DD-RSH-CAM predicts that Ce_Ti in rutile titania [P4_2/mnm] (remark: this charge state isn't settled) has a minimum Ce–O interatomic distance in charge state +2 of 2.06 Å and a Ce off-site displacement, q = +2 of 0.57 Å.